Calculated properties

KCrTe2 [R3m, No. 160] | r2SCAN | formation energy: -0.8 eV per atom